With HSE06, we obtain for the (001) surface of ZnMoO4 (P2/c) (9.7 Å film) an E_vac − E_VBM of 8.93 eV.
With HISS, we obtain for the (112̄0) surface of SrCoSeO₆ (P312, No. 149) (7.3 Å thick) (remark: doubtful: this k-mesh is coarse for a metal) an E_vac − E_VBM of 8.53 eV.
With PBEsol, we obtain for the (100) surface of Pb₄CdTe₅ (C2/m, No. 12) (11.6 Å thick) an E_vac − E_VBM of 4.39 eV.
Calculations on the (010) surface of InGa4As4Sb (Cm) (6.2 Å film) with HSE06 yield an E_vac − E_VBM of 5.27 eV.
Calculations on the (112̄0) surface of TlCdAsBr₆ (P312, No. 149) (13.9 Å thick) with PBEsol yield an E_vac − E_VBM of 6.78 eV.
With HSE06, we obtain for a (101̄0)-oriented film of AlSiO₃ (approximately 8 Å thick, indexed in the unit cell of the ordered structure) an E_vac − E_VBM of 6.79 eV.
With HSE12, we obtain for the (100) surface of TiSiO₄ (P4̄2₁m, No. 113) (4.4 Å thick) an E_vac − E_VBM of 9.56 eV.
Calculations on the (010) surface of In₂Al₃PAs₄ (Cm, No. 8) (4.1 Å thick) with r2SCAN yield an E_vac − E_VBM of 5.78 eV.
Calculations on the (010) surface of CsPO2H2 (Pnma) (9.9 Å film) with r2SCAN yield an E_vac − E_VBM of 5.69 eV.
Calculations on the (100) surface of Ag2GeS2Se (Cmc21) (5.9 Å film) with PBEsol yield an E_vac − E_VBM of 5.66 eV.
Calculations on the (110) surface of MgZrN2 (I41/amd) (11.0 Å film) with mTASK yield an E_vac − E_VBM of 3.15 eV.
Calculations on the (010) surface of InGaAl3As5 (Cm) (4.1 Å film) with HSE06 yield an E_vac − E_VBM of 5.92 eV.
Calculations on the (100) surface of BeHgS₂ (Pmn2₁, No. 31) (7.4 Å thick) with PBEsol yield an E_vac − E_VBM of 6.17 eV.
With PBEsol, we obtain for the (100) surface of MgCdZn₄O₆ (C2/m, No. 12) (19.5 Å thick) an E_vac − E_VBM of 5.50 eV.
With HISS+SOC, we obtain for the (100) surface of Cs₂TlCl₅ (I4mm, No. 107) (7.7 Å thick) an E_vac − E_VBM of 8.43 eV.
Calculations on the (010) surface of ordered In₀.₄Al₀.₆As (Cm, No. 8) (4.1 Å thick) with HSE06 yield an E_vac − E_VBM of 5.88 eV.
Calculations on the (101) surface of KGaPo₂ (I4/mcm, No. 140) (11.0 Å thick) with PBEsol yield an E_vac − E_VBM of 4.42 eV.
With rev-vdW-DF2, we obtain for a 2D slab of SnTeS₄ an E_vac − E_VBM of 6.21 eV.
Calculations on the (010) surface of IrAsTe (Pca21) (12.3 Å film) with rev-vdW-DF2 yield an E_vac − E_VBM of 5.20 eV.
With HSE12s, we obtain for a N substitutional on P (NP) in a sheet of CrPO₅ (site fraction 1/4) an E_vac − E_VBM of 9.17 eV.
Calculations on the (100) surface of BaVAs2O8 (C2/m) (4.1 Å film) with r2SCAN yield an E_vac − E_VBM of 6.57 eV.
Calculations on the (100) surface of InAl2As2Sb (I-4m2) (10.6 Å film) with HSE06 yield an E_vac − E_VBM of 5.28 eV.
With r2SCAN+D3(BJ), we obtain for a 2D slab of ZrSn₂S₂Se₄ (Cm, No. 8) (1L) (remark: doubtful) an E_vac − E_VBM of 6.35 eV.
Calculations on the (100) surface of NaAuO₂ (Cmcm, No. 63) (7.2 Å thick) with PBEsol yield an E_vac − E_VBM of 4.58 eV.